Simulation summary

| Formula | Symmetry | Method | Result | lab value |
|---|---|---|---|---|
| trigonal Mo₃ReS₂Se₄Te₂ | No. 156 | rev-vdW-DF2 | formation energy -0.52 eV/atom | - |
| monoclinic F₂O₆ScSe₂Y | No. 6 | r²SCAN | V/N 15.5 Å^3/atom | - |
| A15 SnV₃ | - | TM | formation energy -0.19 eV/atom | formation enthalpy -66.9 kJ/mol (cubic, 298 K) |
| orthorhombic B₄MgMn₂Mo | No. 47 | GGA-PBEsol | formation energy -0.38 eV/atom | - |
| orthorhombic BaCa₂Sn₄ | No. 71 | r²SCAN | θD from the mean sound velocity 207.4 K | - |
| LuGaAl2O6 | P4/mmm | GGA-PBEsol | softest optical mode frequency at q = 0 (negative if unstable) -385.3 1/cm | - |
| trigonal CGaMnMo | No. 164 | GGA-PBEsol | V/N 11.9 Å^3/atom | - |
| cubic Pd₅Sr | No. 216 | MS-PBEl | N(E) within ~0.2 eV of EF 0.798 states/eV per atom | - |